DFT results

Cs2Cd2SSe2 (space group #12), +1% biaxial strain in the (100) plane by DFT (PBEsol) → total energy per atom referenced to zero strain 0.785 meV/atom, ⟨σ∥⟩ (tension positive) 0.379 GPa
Li2O (space group Fm-3m), +1.6% biaxial strain in the (110) plane by AM05 → total energy per atom referenced to zero strain 2.172 meV/atom, ⟨σ∥⟩ (tension positive) 2.808 GPa
YNi2Si2 (space group #139), +2% biaxial strain in the (110) plane, other dimensions held by PET-OMAD-S (machine-learned potential) → total energy per atom referenced to zero strain 10.70 meV/atom, ⟨σ∥⟩ (tension positive) 5.640 GPa
KTl2InBr4 (space group #10), -0.8% biaxial strain in the (100) plane by DFT (PBEsol) → total energy per atom referenced to zero strain 0.226 meV/atom, ⟨σ∥⟩ (tension positive) -0.129 GPa
ZnSe (space group #156), +3% biaxial strain in the (0001) plane by vdW-DF-cx → total energy per atom referenced to zero strain 14.20 meV/atom, ⟨σ∥⟩ (tension positive) 3.157 GPa
MgSeO4 (space group #82), -1.5% biaxial strain in the (001) plane by DFT (r2SCAN) → total energy per atom referenced to zero strain 0.389 meV/atom, ⟨σ∥⟩ (tension positive) -0.222 GPa
B3 AlP, -1% biaxial strain in the (110) plane by DFT (PBEsol) → total energy per atom referenced to zero strain 2.253 meV/atom, ⟨σ∥⟩ (tension positive) -1.761 GPa
baddeleyite-type TiO2, +3% biaxial strain in the (001) plane, other dimensions held by DFT (PBEsol) → total energy per atom referenced to zero strain 23.75 meV/atom, ⟨σ∥⟩ (tension positive) 11.52 GPa
TiSiC2 (space group #115), +1.6% uniaxial strain along [100] by SCAN → total energy per atom referenced to zero strain 2.663 meV/atom, tension-positive uniaxial stress 4.759 GPa
Te2O3F2 (space group #2), +2% biaxial strain in the (001) plane by rVV10 → total energy per atom referenced to zero strain 2.730 meV/atom, ⟨σ∥⟩ (tension positive) 1.422 GPa
MgBe5S2Te4 (space group #156), -1.5% uniaxial strain along [0001] by DFT (PBEsol) → total energy per atom referenced to zero strain 1.893 meV/atom, tension-positive uniaxial stress -1.942 GPa
Si2CN4 (space group #41), -1% biaxial strain in the (001) plane by GFN1-xTB (tight binding) → total energy per atom referenced to zero strain 2.868 meV/atom, ⟨σ∥⟩ (tension positive) -3.214 GPa
GaGeO3 (space group P-31m), -2.4% uniaxial strain along [11-20] by SevenNet-0 (machine-learned potential) → total energy per atom referenced to zero strain 3.940 meV/atom, tension-positive uniaxial stress -3.968 GPa
Hf4RhIn (space group #123), -1.2% biaxial strain in the (001) plane by PET-OMAD-S (machine-learned potential) → total energy per atom referenced to zero strain 0.760 meV/atom, ⟨σ∥⟩ (tension positive) -0.451 GPa
zinc-blende AlSb, +2% uniaxial strain along [110] by PET-MAD-S 1.6 (machine-learned potential) → total energy per atom referenced to zero strain 2.441 meV/atom, tension-positive uniaxial stress 1.390 GPa
sphalerite (ZnS), +1% uniaxial strain along [110] by WC → total energy per atom referenced to zero strain 0.578 meV/atom, tension-positive uniaxial stress 0.968 GPa
Ta2O5 (space group #65), +3.6% biaxial strain in the (100) plane by r2SCAN+rVV10 → total energy per atom referenced to zero strain 52.64 meV/atom, ⟨σ∥⟩ (tension positive) 16.01 GPa
LiLuC2O6 (space group #148), +0.8% uniaxial strain along [0001] by r2SCAN+D4 → total energy per atom referenced to zero strain 0.182 meV/atom, tension-positive uniaxial stress 0.703 GPa
hexagonal diamond Si, -1% biaxial strain in the (11-20) plane by DFT-LDA → total energy per atom referenced to zero strain 2.805 meV/atom, ⟨σ∥⟩ (tension positive) -2.231 GPa
ordered Mg0.5Cd0.5SiP2 (space group #82), -1.2% biaxial strain in the (001) plane by PET-MAD-S 1.6 (machine-learned potential) → total energy per atom referenced to zero strain 1.781 meV/atom, ⟨σ∥⟩ (tension positive) -1.164 GPa
HfO2 (space group #137), -2.4% biaxial strain in the (100) plane by rev-vdW-DF2 → total energy per atom referenced to zero strain 13.95 meV/atom, ⟨σ∥⟩ (tension positive) -8.331 GPa
CaMgS2 (space group #123), +3.6% biaxial strain in the (001) plane by DFT (PBEsol) → total energy per atom referenced to zero strain 22.77 meV/atom, ⟨σ∥⟩ (tension positive) 4.614 GPa
MgO (space group #156), +1.2% shear strain between [1-100] and [11-20] by DFT (PBEsol) → total energy per atom referenced to zero strain 0.232 meV/atom, shear component of the stress tensor 0.520 GPa
SiC (space group #24), +1% biaxial strain in the (001) plane by PET-OMAD-S (machine-learned potential) → total energy per atom referenced to zero strain 2.076 meV/atom, ⟨σ∥⟩ (tension positive) 3.047 GPa